[HSE06 on r²SCAN geometries] amorphous multicomponent oxide with In, Ga and Zn cations in a mole ratio of 4:1:1, In atom (neighbours O at 2.11, 2.15, 2.25, 2.30 and 2.55 Å; H at 1.80 Å; nearest metal In at 3.15 Å; 1.8 Å from the defect) at an O vacancy holding one H (charge -1; as H on metal; the missing O was bonded to 4 In; nearest metals In at 1.9 Å, In at 1.9 Å, In at 2.2 Å, In at 2.7 Å and In at 3.9 Å) (remark: such values missed their lab check, which had only other elements; a learned potential made the glass; it may ionize in a larger cell; metals trap two of the electrons, and in HSE06 such forms are almost never as stable as charge +1): quadrupole coupling constant C_Q of ¹¹⁵In = -314 MHz, electric field gradient asymmetry parameter = 0.84
[LAK on r²SCAN geometries] GaAlAs2 (P-4m2) with Si on 3.12% of the Al sites (3.4×10²⁰ cm⁻³), ordered alloy, periodic array of neutral dopants, at the undoped r2SCAN lattice, no spin-orbit coupling (remark: not checked against measurements; the sampled k-points may miss some valleys): Fermi level relative to the conduction band minimum = 0.305 eV
[r²SCAN on HSE06 geometries] wurtzite aluminium nitride (space group P6₃mc, no. 186), Be substitutional on Al complexed with a S substitutional on N (Be_Al–S_N), charge +1, spin 1/2, about Cs symmetry, nucleus: S with 1 Be at 2.04 Å and 3 Al at 2.21 to 2.30 Å, part of the defect, 3.11 Å from the atom with the most spin (remark: the isotropic part lacks core polarization): A_iso(³³S) = 8.91 MHz, uniaxial hyperfine constant (A∥ − a)/2 of sulfur-33 = 4.41 MHz
[r2SCAN] TaSi2 (space group P6222), free-standing 0.22 nm thick (0001) film, 1 atomic layer (remark: this method missed its lab check on elements' work functions; the relaxation wasn't fully converged; magnetic here, unlike the bulk, perhaps spuriously; the density wasn't fully converged): Φ = 4.14 eV
[r2SCAN] amorphous multicomponent oxide with In, Ga and Zn cations in a mole ratio of 1:4:1, Ga atom (neighbours O at 1.77, 1.80 and 1.82 Å; nearest metal Zn at 3.12 Å; 2.39 Å from the defect) at an O vacancy (charge +2; the missing O was bonded to 1 In, 1 Ga and 1 Zn; nearest metals Ga at 2.4 Å, Zn at 2.6 Å, In at 2.6 Å, Ga at 2.8 Å and Ga at 2.9 Å) (remark: such values missed their lab check; a learned potential made the glass): ⁷¹Ga quadrupolar coupling constant C_Q = 62.4 MHz, electric field gradient asymmetry parameter = 0.22
[DD-PBE0 on r²SCAN geometries] added Ta atom in a-SiO₂, mean over the most stable site of each cell (remark: not checked against measurements; a learned potential made the glass): (2+/3+) triple donor level above the valence band = 3.65 eV, (+/2+) double donor level above the valence band = 4.90 eV, (0/+) donor level above the valence band = 6.10 eV
[r²SCAN+rVV10] bare Mo(110) surface, band of the antisymmetric deformation of CH3 bonded to Si (2 modes per cell) at the reacting site after the step SiMe3(NMe2) → SiMe3* + NMe2*, cell covering 1.1 square nanometres (remark: such values missed their lab check in r2SCAN+rVV10; the product may have lower forms): ω_harm (lowest mode of the band) = 1426 cm-1, max. harmonic freq. in the band = 1438 cm-1
[LAK on r²SCAN geometries] Zn2SnO4 (P4122) with Ce on 3.12% of the Zn sites (7.7×10²⁰ cm⁻³), periodic array of neutral dopants, site beside 4 O, at the undoped r2SCAN lattice, no spin-orbit coupling (remark: not checked against measurements; the relaxation didn't fully converge): cerium character of the conduction band edge = 0.6 %, spin splitting at the bottom of the conduction band (E_minority − E_majority) = 0.005 eV